{"compound": "Pt2Cu3", "space_group": "I4/mmm", "method": "PET-MAD-S 1.6 (machine-learned potential)", "modulus of rigidity (Hill average) [GPa]": 59.00, "Young's modulus E in the Hill approximation [GPa]": 159.6, "stiffness matrix element C11 [GPa]": 260.9, "stiffness matrix element C12 [GPa]": 128.3, "stiffness matrix element C13 [GPa]": 168.1, "stiffness matrix element C33 [GPa]": 186.8}
{"compound": "IPSr₂", "space_group": "R3̄m, #166", "system": "using the Sr₂AsI cell parameters", "method": "PET-OMat-S (machine-learned potential)", "modulus of rigidity (Hill average) [GPa]": 15.31, "Young's modulus E in the Hill approximation [GPa]": 37.51, "stiffness matrix element C11 [GPa]": 50.45, "stiffness matrix element C12 [GPa]": 11.22, "stiffness matrix element C13 [GPa]": 11.74, "stiffness matrix element C33 [GPa]": 36.64}